Simulation summary

With GGA-PBEsol, we obtain for Zr6AuGa [Pm-3] a Poisson's ratio (Hill average) of 0.279, a longitudinal speed of sound in a polycrystal of 4.895 km/s, a transverse speed of sound in a polycrystal of 2.710 km/s and an elastic Debye temperature of 330.9 K. Calculations on Na3In3SeS5 [P31m, No. 157] (at 2 GPa) with GW (G0W0 from HSE06) yield a calculated band gap of 3.40 eV.